First-principles data

CsNi2B2 (Cmcm) | the RPA on formation and cohesion (on r²SCAN's orbitals) | formation energy by the RPA: -0.09 eV per atom
TaNbC2 (P6_3/mmc, hexagonal) | the RPA on formation and cohesion (on r²SCAN's orbitals) | formation energy by the RPA: -0.72 eV per atom | cohesive energy by the RPA: 8.03 eV per atom
KScZrTaN4 (R3m) | the RPA on formation and cohesion (on r²SCAN's orbitals) (remark: from hcp Zr) | formation energy by the RPA: -1.39 eV per atom
Si2As2H7 (P-1) | the RPA on formation and cohesion (on r²SCAN's orbitals) (remark: from grey As) | formation energy by the RPA: 0.03 eV per atom